{"compound": "AuTlI4", "space_group": "C2/m", "method": "SCAN", "average electron effective mass [m₀]": 0.39}
{"compound": "YBr3", "space_group": "P63/m", "method": "PBEsol+SOC", "average electron effective mass [m₀]": 1.36}
{"compound": "CaAl2S4", "space_group": "I422", "system": "+1.6% uniaxial strain along [100], other dimensions held", "method": "LDA", "average electron effective mass [m₀]": 0.49}
{"compound": "tetragonal LuLiO₂", "space_group": "I4₁/amd", "system": "biaxial ε∥ = +0.75%, (110) plane", "method": "PBEsol", "average electron effective mass [m₀]": 0.42}
{"compound": "TiPtS4", "space_group": "P2/m", "method": "rev-vdW-DF2", "remark": "doubtful", "average electron effective mass [m₀]": 0.46}
{"compound": "hexagonal tungsten disulphide", "space_group": "P6̄m2", "system": "P = 3 GPa", "method": "rev-vdW-DF2", "average electron effective mass [m₀]": 0.56}
{"compound": "tetragonal InB₄N₅", "space_group": "I4̄", "method": "HSE06", "average electron effective mass [m₀]": 0.58}
{"compound": "cubic Li₆PO₅I", "space_group": "F4̄3m", "system": "biaxial ε∥ = +2%, (001) plane", "method": "r2SCAN", "average electron effective mass [m₀]": 0.54}
{"compound": "orthorhombic YLa₃Ca₂O₈", "space_group": "Amm2", "method": "PBEsol", "average electron effective mass [m₀]": 0.63}
{"compound": "hexagonal Na₂Cs₄SbP", "space_group": "P6̄m2", "method": "HSE06", "average electron effective mass [m₀]": 0.19}
{"compound": "rhombohedral VLi₃SSe₃", "space_group": "R3m", "method": "PBEsol", "average electron effective mass [m₀]": 2.00}
{"compound": "trigonal ScAgS₂", "space_group": "P3m1", "method": "OFR2", "average electron effective mass [m₀]": 0.90}